First-principles data

rev-vdW-DF2 predicts that AlBrCl* → AlBr* + Cl* on the Al-terminated D0₂₃ ZrAl₃(110) surface has a transition-state Al–Cl bond length for the bond being broken of 3.11 Å, an imaginary frequency of the transition state (magnitude, rigid slab) of 75 cm^-1, a net Bader charge of the adsorbate at the transition state of -0.97 e and a ZPE difference between transition state and initial state of -0.01 eV.